First-principles data

CdCrF5 in C2/c, no. 15 was studied in r²SCAN+U shifted to the HSE06 gap, where its static index of refraction (electronic only) equals 1.53, its electronic dielectric constant equals 2.33, its n at 589 nm equals 1.54, its long-wavelength Δn equals 0.043, its Δn at 589 nm equals 0.046 and its Abbe number equals 63.
Within r2SCAN, Ca3Sn2 in P4/mbm, no. 127 is found to have a bandgap calculated with spin–orbit coupling (SOC) of 0.00 eV.